First-principles data

ωB97X-D3(BJ) run on gaseous Hf(NHSiH2NHSiH2(cyclo[CHCHCHCHCH]))(CH3)2Cp finished: dipole moment = 2.78 D
HSE06 on r²SCAN geometries run on non-crystalline In-Ga oxide of metal composition In:Ga = 1:2, O atom (bonded to 1 In and 3 Ga; 3.86 Å from the defect) at an O vacancy holding two H (charge +2; as one H on metal and a hydroxyl; the missing O was bonded to 1 In and 2 Ga; nearest metals Ga at 1.8 Å, In at 2.1 Å, Ga at 2.2 Å, In at 3.3 Å and Ga at 3.6 Å) (remark: such values missed their lab check; a learned potential made the glass; the structure isn't a minimum in HSE06) finished: quadrupole coupling C_Q of ¹⁷O = 4.53 MHz
harmonic transition-state theory on r²SCAN+rVV10//rev-vdW-DF2 run on protonation of adsorbed acac by HCOOH* to form Hacac* and HCOO* on Rh(211), Hacac: acetylacetone (enol), acac: acetylacetonate (remark: the same calculation in rev-vdW-DF2 missed its lab check on barriers; the saddle has no imaginary mode on a rigid slab; the barrier may be too low, as DFT didn't follow the whole path; the saddle is mainly another motion than the bond's breaking; the slab's lower magnetic state isn't used) finished: log10 of the forward rate constant in s⁻¹ (200 °C, per site at unit coverages) = 10.2, log10 of the forward rate constant in s⁻¹ (300 °C, per site at unit coverages) = 10.4, log10 of the forward rate constant in s⁻¹ (400 °C, per site at unit coverages) = 10.5, log10 of the backward rate constant in s⁻¹ (300 °C, per site at unit coverages) = 6.1
ωB97M-V//ωB97X-D3(BJ) run on HfOBr⁻ formation by gas-phase elimination of atomic Br from HfOBr2⁻ (remark: not checked against measurements) finished: dissociation energy at 0 K = 4.45 eV
B2GP-PLYP-D3(BJ)//ωB97X-D3(BJ) run on gas-phase dissociative ionization e⁻ + SiH3(iPr-amd) → SiH3 + iPr-amd⁺ (rearranged) + 2 e⁻, iPr-amd: N,N'-diisopropylacetamidinato (remark: not checked against measurements) finished: thermochemical threshold energy at 0 K = 9.35 eV
r²SCAN on r²SCAN+rVV10 geometries run on a-Al2O3 (7.2 OH/nm²), surface O atom (bonded to H and 2 Al; donating an H bond to O; 3.3 Å below the adsorbate-free surface's top heavy atom) beside reacted XeF2 (split into Xe (with no bond to the surface) and 2 × F (on Al)), surface concentration Γ = 0.90 nm⁻² (remark: one small patch, and a learned potential made the glass; the surface is metastable, as it has a lower form; other products may be lower) finished: Bader charge of O (ground state) = -1.55 e, Bader charge of O (with the core hole, counting its charge) = -0.92 e
ωB97M-V//ωB97X-D3(BJ) run on gas-phase electron-impact dissociative ionization ZrCl2(OH)2 + e⁻ → Cl⁺ + ZrCl(OH)2 + 2e⁻ (remark: not checked against measurements) finished: thermochemical threshold energy at 0 K = 18.04 eV
scalar-relativistic MP2 run on an isolated pair of neutral Mg and Ni atoms, lowest electronic state found, spin-unrestricted (remark: unlike r2SCAN's) finished: net number of unpaired spins (0.9 Å apart) = 0.00, net number of unpaired spins (1.8 Å apart) = 0.00, net number of unpaired spins (2 Å apart) = 0.00, net number of unpaired spins (2.2 Å apart) = 0.00
RPBE//rev-vdW-DF2 run on the reaction Al(CH3CH(CH2)CH3)3Br* → Al(CH3CH(CH2)CH3)2Br* + CH3CH(CH2)CH3* on Al-terminated γ-TiAl(110) (remark: this method puts whole depositions too far uphill) finished: reaction energy (each species adsorbed separately) = -0.17 eV
rev-vdW-DF2//r²SCAN+rVV10 run on β-ZrF4(100) bearing one additional ZrF4 unit, reaction ZrCl* + F* + HCl(g) → ZrCl2* + HF(g) at the added Zr atom (originally bonded to 6 F), 1.54 nm² surface cell (remark: not checked against measurements) finished: reaction energy of the ligand's uptake = 0.30 eV
DFT (r2SCAN) run on wurtzite ZnO, Na replacing Zn neighboring an interstitial H atom, charge 0, Cs symmetry, local vibrational mode: the highest of 4, mainly a stretch of O-H finished: anharmonic fundamental wavenumber (along this mode alone) = 3396 cm-1, anharmonic first-overtone wavenumber = 6602 cm-1, anharmonic fundamental wavenumber (with D in place of H) = 2508 cm-1, anharmonic H/D wavenumber ratio = 1.354, anharmonic change of the wavenumber (from the harmonic one) = -5.0 %
optB88-vdW//r²SCAN+rVV10 run on a-SiO2 (4.1 OH/nm²), bis(tert-butylimido)bis(dimethylamido)molybdenum adsorbed, 1.45 nm² supercell (remark: not checked against measurements; one patch of a glass that a learned potential made; the slab has a lower form) finished: molecular adsorption energy (negative if bound) = -1.60 eV
r²SCAN+rVV10 run on initially bare β-Si3N4(10-10) surface after substitution of 3 F for each of 6.0 N atoms per nm², 1.32 nm² surface cell (remark: a rebuilt layer, which a real surface needn't reach) finished: mean Bader charge before the modification (lifted surface Si bonded to 1 F of the added atoms) = 3.20 e, mean Bader charge after the modification (lifted surface Si bonded to 1 F of the added atoms) = 3.26 e, mean length of the intact back bonds to N before the modification (lifted surface Si bonded to 1 F of the added atoms) = 1.698 Å, mean length of the intact back bonds to N after the modification (lifted surface Si bonded to 1 F of the added atoms) = 1.728 Å
PBE0-D3(BJ)//ωB97X-D3(BJ) run on gas-phase dissociative ionization e⁻ + Hf(OMe)4(OH2) → Hf(OMe)4⁺ + H2O + 2 e⁻ (remark: not checked against measurements) finished: thermochemical threshold energy at 0 K = 9.31 eV
hybrid DFT (HSE06) run on trigonal SrGe2, r2SCAN-optimized geometry finished: product ρλ of resistivity and mean free path (constant mean free path, along a) = 89.6 ×10⁻¹⁶ Ω m², product ρλ of resistivity and mean free path (constant mean free path, along c) = 235 ×10⁻¹⁶ Ω m², product ρλ of resistivity and mean free path (constant mean free path, from the conductivity's mean over directions) = 113 ×10⁻¹⁶ Ω m²
LDA on r²SCAN+rVV10 geometries run on a free-standing (112) film of 6 cation layers cut from anatase (I41/amd) TiO2, with 1 H2O taken up on each face per 29 Å² cell (remark: not checked against measurements; these methods wrongly put other TiO2 phases below rutile) finished: energy relative to the bulk rutile (P42/mnm) phase and free H2O at 0 K = 30.0 meV per cation, energy of the crystal that it was cut from relative to the bulk rutile (P42/mnm) phase = -35.8 meV per cation
PBEsol on HSE06 geometries run on diamond cubic Si, Se–vacancy pair, charge -1, spin 1/2, about Cs symmetry, nucleus: Si with 4 Si at 2.36 Å, 4.05 Å from the atom with the most spin, mean of 2 alike (remark: not a gapped ground state in this method; sensitive to the k-mesh; rough, as it's sensitive to the k-mesh; the isotropic part lacks core polarization) finished: isotropic ²⁹Si hyperfine coupling a = -9.88 MHz, axial ²⁹Si hyperfine coupling b (A∥ = a + 2b) = -1.39 MHz
B2GP-PLYP-D3(BJ)//ωB97X-D3(BJ) run on the gas-phase ion-pair formation e⁻ + GeH2Br2 → GeHBr2⁺ + H⁻ + e⁻ (remark: not checked against measurements) finished: thermochemical threshold energy at 0 K = 10.64 eV
ωB97X-D3(BJ) run on gas-phase silylation Co(tmeda)Cl2 + SiH4 → Co(tmeda)(SiH3)Cl + HCl, tmeda: tetramethylethylenediamine finished: Co-Cl distance (reacting bond in the first reactant) = 2.21 Å, Co-Cl Mayer bond order (reacting bond in the first reactant) = 0.85, Hirshfeld charge on the Co in the first reactant = 0.26 e, H-Si distance (reacting bond in the second reactant) = 1.48 Å, H-Si Mayer bond order (reacting bond in the second reactant) = 0.96
DFT (r2SCAN) run on 4H-SiC in P63mc, #186, Zn replacing C, 4H, C(h) site, q = -1, S = 1/2 (remark: rough, as its electronic state depends on the k-points) finished: displacement of Zn from the lattice site = 0.05 Å
LAK on r²SCAN geometries run on amorphous 2:1:2 indium-gallium-zinc oxide, O atom (of a hydroxyl; neighbours Zn at 2.01 Å (which has 5 O), In at 2.25 Å (4 O); H at 0.981 Å; 0.98 Å from the defect) at interstitial H (charge -1; as a hydroxyl; nearest metals Zn at 2.4 Å, Zn at 2.4 Å, Zn at 2.6 Å, In at 2.9 Å and In at 3.0 Å) (remark: such values missed their lab check; a learned potential made the glass; it may ionize in a larger cell; metals trap two of the electrons, and in HSE06 such forms are almost never as stable as charge +1; includes a lasting rearrangement of the glass; the sign means little, as η is near 1) finished: quadrupole coupling C_Q of ¹⁷O = -5.97 MHz, field-gradient asymmetry η = 0.85
LDA on r²SCAN geometries run on ZnS in F-43m, #216, shear displacement of 1/2[1-10] across the (111) slip plane, shuffle-type slip, both in-plane axes elongated by 2% (remark: not checked against measurements) finished: unstable stacking fault energy (relaxed only along the normal) = 1031 mJ/m²
DFT (r2SCAN) run on W in Im-3m, #229, under (112)[11-1] shear, all other stress components relaxed finished: volume change (at 21% shear strain) = 2.0 %, volume change (at 24.5% shear strain) = 2.6 %, volume change (at 28% shear strain) = 3.2 %
PW6B95-D3(BJ)//ωB97X-D3(BJ) run on protonolysis reaction SiHCl3(g) + CH3OH(g) → SiCl3OCH3(g) + H2(g) (remark: the same calculation in ωB97M-V missed its lab check on activation energies) finished: activation enthalpy at 298 K (from separated reactants, singlet path) = 114.3 kJ/mol